First-principles data

## GeCr2SiSe6, neutral missing chromium atom in a sheet, 30-atom supercell
DFT-PBE results
WF: 5.7 eV